LiNbO3-type MnSnO₃ was studied in r²SCAN+rVV10, where its net magnetization equals 0.00 μB/atom.
Within r²SCAN+rVV10, tetragonal Na₂MgSiS₄ (#82) is found to have a net magnetization of 0.00 μB/atom.
Within PBE, tetragonal Ti₅NbCo₂ (#115) is found to have a net magnetization of 0.00 μB/atom.
orthorhombic K₂NaAlP₂ (#72) was studied in HSEsol, where its net magnetization equals 0.00 μB/atom.
Within PBEsol, tetragonal AgCd₂InSe₄ (#82) is found to have a net magnetization of 0.00 μB/atom.
Within PBEsol, ZnBe2N2 (R-3m) is found to have a net magnetization of 0.00 μB/atom.
Within r²SCAN+rVV10, trigonal Al₃SbO₆ (#147) is found to have a net magnetization of 0.00 μB/atom.
Within r2SCAN, monoclinic SrV₂O₆ (#12) is found to have a net magnetization of 0.00 μB/atom.
Within r2SCAN, triclinic HfNbIr₄B₄ (#1) is found to have a net magnetization of 0.00 μB/atom.
rhombohedral Rb₃Mo₂Cl₉ (#160) was studied in r2SCAN, where its net magnetization equals 0.00 μB/atom.
rhombohedral Y₂RuAl₃ (#166) was studied in r2SCAN, where its net magnetization equals 0.00 μB/atom.
hexagonal CaEu₂H₆ (#174) was studied in r²SCAN+rVV10, where its net magnetization equals 1.56 μB/atom.